{"formula": "KTl2Ni2F7", "sg": "I4/mmm, No. 139", "xc": "r2SCAN+U", "calculated least direct gap [eV]": 4.14, "calculated band gap with spin-orbit coupling [eV]": 3.95}
{"formula": "CuAuTe2", "sg": "C2/m", "xc": "r2SCAN+rVV10", "width of hyperbolic range [eV]": 0.00, "mean interband ε2 from 800 to 2500 nm": 23}
{"formula": "BaFeI4", "sg": "I4122", "xc": "r2SCAN+U+rVV10", "energy above hull [meV/atom]": 82, "density [g/cm³]": 4.19, "formation energy with spin-orbit coupling [eV/atom]": -1.164}
{"formula": "Zr5TaZn4", "sg": "P4/mmm, No. 123", "xc": "DFT-r2SCAN", "shear modulus [GPa]": 32.6, "Young's modulus [GPa]": 89.4, "Poisson ratio": 0.37, "density [g/cm³]": 7.90, "hydrostatic bulk modulus [GPa]": 116, "universal anisotropy index": 10}
{"formula": "NASICON-type MnTi4(PO4)6", "xc": "r2SCAN+U", "effective density of valence states at 300 K [per cm³]": 4.8e+20, "distance to the next valence band of its spin [eV]": 0.00, "distance to the valence top of the other spin [eV]": 0.11}
{"formula": "RbTaB2O6", "sg": "Pmn21", "xc": "r2SCAN shifted to the HSE06 gap", "onset of direct absorption at 1 per μm [eV]": 5.80, "calculated onset above band gap [eV]": 0.64, "onset of direct absorption at 10 per μm [eV]": 6.10, "direct absorption at 589 nm [per μm]": 0.00, "efficiency of an ideal solar cell 0.5 μm thick by direct absorption [%]": 0.0}
{"formula": "Pd6PtZn2", "sg": "P42/mnm, No. 136", "xc": "DFT-r2SCAN", "states at the Fermi level per eV per atom of its element (Pd 4d)": 1.00, "states at the Fermi level per eV per atom of its element (Pt 5d)": 1.28, "states at the Fermi level per eV per atom of its element (Zn 3d)": 0.007}
{"formula": "Na2FeRhO4", "sg": "P2/m, No. 10", "xc": "r2SCAN+U", "energy of formation [eV/atom]": -1.61}
{"formula": "MgRuIn2", "sg": "Cmcm, No. 63", "xc": "DFT-r2SCAN", "interband ε2 (3 eV)": 19, "interband ε2 (5 eV)": 9.4}
{"formula": "Cs2RhBr2F4", "sg": "I4/mmm, No. 139", "xc": "r2SCAN+rVV10", "effective density of valence states at 300 K [per cm³]": 9.8e+19, "distance to the next valence band of its spin [eV]": 0.00, "distance to the valence top of the other spin [eV]": 0.17}
{"formula": "KV2AsO8", "sg": "C2/m, No. 12", "xc": "DFT-r2SCAN", "quadrupole coupling size (V) [MHz]": 2.72, "highest NQR line (V) [MHz]": 0.554, "field gradient Vzz (As) [×10²¹ V/m²]": -1.78, "field gradient's asymmetry (As)": 0.94, "quadrupole coupling size (As) [MHz]": 13.4, "highest NQR line (As) [MHz]": 7.62}
{"formula": "ScPtCu", "sg": "Cmcm", "xc": "DFT-r2SCAN", "elastic constant (C11) [GPa]": 212, "elastic constant (C12) [GPa]": 130, "elastic constant (C13) [GPa]": 144, "elastic constant (C22) [GPa]": 189, "elastic constant (C23) [GPa]": 101, "elastic constant (C33) [GPa]": 205}
{"formula": "Cu3Se4", "sg": "C2/m, No. 12", "xc": "DFT-r2SCAN", "absorption of a small sphere in water (400 to 700 nm) [μm²/μm³]": 32, "absorption of a small sphere in water (700 to 1350 nm) [μm²/μm³]": 6.0}
{"formula": "YCo2Si2", "sg": "I4/mmm", "xc": "DFT-r2SCAN", "resistivity times mean free path along worst axis [×10⁻¹⁶ Ω m²]": 18.3}
{"formula": "RbLi2NbS4", "sg": "I-42m, No. 121", "xc": "r2SCAN+rVV10", "field gradient Vzz (Rb) [×10²¹ V/m²]": -0.116, "field gradient's asymmetry (Rb)": 0.00, "quadrupole coupling size (Rb) [MHz]": 0.373, "highest NQR line (Rb) [MHz]": 0.187, "field gradient Vzz (Li) [×10²¹ V/m²]": 0.154, "field gradient's asymmetry (Li)": 0.00}
{"formula": "La2MgNi3Ge4", "sg": "P-4m2, No. 115", "xc": "DFT-r2SCAN", "remark": "metallic, and in good metals electrons carry most of the heat", "bulk over shear modulus": 1.81, "longitudinal sound speed [km/s]": 5.04, "transverse sound speed [km/s]": 2.84, "mean sound speed [km/s]": 3.16, "Debye temperature [K]": 358, "minimum lattice thermal conductivity [W/(m K)]": 0.86}
{"formula": "Y2Pt5Cu5", "sg": "Pmmm", "xc": "DFT-r2SCAN", "reflectance (450 nm) [%]": 53, "reflectance (550 nm) [%]": 60, "reflectance (633 nm) [%]": 63, "reflectance (650 nm) [%]": 64}
{"formula": "C8H8Br2", "sg": "P21/c", "xc": "r2SCAN+SOC", "r2SCAN gap with the coupling [eV]": 3.22}
{"formula": "CsNp3O9", "sg": "P6/mmm, No. 191", "xc": "DFT-HSE06", "calculated band gap [eV]": 2.44}
{"formula": "La2RuCu", "sg": "Amm2, No. 38", "case": "99Ru Mössbauer spectrum", "xc": "DFT-r2SCAN", "isomer shift against Ru metal (Ru) [mm/s]": 0.04, "quadrupole coupling (Ru) [mm/s]": -0.35, "field gradient Vzz (Ru) [×10²¹ V/m²]": -4.49, "field gradient's asymmetry (Ru)": 0.33}
{"formula": "C16H14BrNO4", "sg": "P21, No. 4", "xc": "r2SCAN+rVV10", "electron mass (along b) [m_e]": 3.3}
{"formula": "Sr2CaCu2", "sg": "P4/mbm", "xc": "DFT-r2SCAN", "plasma frequency [eV]": 2.74, "rms Fermi velocity [×10⁵ m/s]": 3.68, "resistivity times mean free path [×10⁻¹⁶ Ω m²]": 26.4, "lowest plasma frequency [eV]": 2.67, "highest plasma frequency [eV]": 2.77, "resistivity times mean free path along best axis [×10⁻¹⁶ Ω m²]": 24.8}
{"formula": "Mg8RhCu2", "sg": "C2/m, No. 12", "xc": "DFT-r2SCAN", "colour CIELAB (L*)": 87, "colour CIELAB (a*)": -2, "colour CIELAB (b*)": -1, "colour CIELAB (C*)": 2}
{"formula": "SrCa2Ag2", "sg": "I4/mmm, No. 139", "xc": "DFT-r2SCAN", "quadrupole coupling size (Ca) [MHz]": 0.359, "highest NQR line (Ca) [MHz]": 0.077, "field gradient Vzz (Ag) [×10²¹ V/m²]": -5.82, "field gradient's asymmetry (Ag)": 0.00}